Computed values

r²SCAN+rVV10 predicts that HfCl4 adsorbed on a full inhibitor layer of 1,2-ethanedithiol (bound by ethanedithiol → C2H4* + 2 S* + H2; 2.0 per nm²) on clean tungsten (110) surface (cell footprint 1.48 nm²) (remark: the inhibitors move aside, over an unknown barrier) has a shortest distance from the molecule's Hf to an inhibitor's S of 2.68 Å, a shortest distance from the molecule's Cl to the surface's W of 2.51 Å, a height of the precursor's Hf above the undisturbed layer's top heavy atom of 1.8 Å and a net Bader charge of the adsorbed molecule of -0.10 e.